Computed values

[HSE06] tetragonal Cr2FeGaN (P4/mmm, tetragonal), (001) plane strained biaxially by +2.4% (remark: doubtful: the result may owe much to the strain of another method's geometry): density of states within about 0.2 eV of the Fermi level = 0.205 states/eV per atom, spin polarisation near the Fermi level = -27.53 %
[PBEsol] Hf2Mn4Al3 (P-3m1), no spin: volume = 13.7 Å³/atom
[PBEsol] rhombohedral KLiNb2O6 (R3, rhombohedral): lattice constant a = 5.299 Å, lattice constant c = 18.44 Å, density = 3.642 g/cm³, mean distance to the nearest neighbour = 1.980 Å
[LDA] Al6S2OSe6 (Imm2): electron effective mass = 0.24 m_e
[GW (G₀W₀@PBE)] monoclinic ordered WSe0.25Te1.75 (Pm, monoclinic): calculated smallest direct gap = 1.198 eV
[PBEsol+DMFT] hexagonal MoAu5 (P-62m, hexagonal), (0001) plane strained biaxially by +1%: largest lasting moment of a d shell in the paramagnet = 1.166 μB, largest instantaneous moment of a d shell = 2.213 μB, mass enhancement of the quasiparticles = 1.951
[rVV10] monoclinic Lu2Br5 (P2_1/m, monoclinic), uniaxial strain ε = -1.5% along [010]: energy relative to the unstrained cell = 1.096 meV/atom, uniaxial stress, positive in tension = -0.862 GPa
[mBEEF] TiMn2Te6 (P-3m1): density of states within about 0.2 eV of the Fermi level = 0.454 states/eV per atom, spin polarisation near the Fermi level = 61.81 %, largest spin moment on one atom = 3.545 μB